DFT results

Compound; Space group; System; Functional; Mean separation of the defect's aluminum atom from 5 neighbouring oxygen atoms [angstrom]
cubic Sc2O3; #206; zirconium-for-scandium substitution adjacent to an aluminum-for-scandium substitution, defect charge 0, C1 point symmetry; RPBE at r²SCAN's lattice; 1.960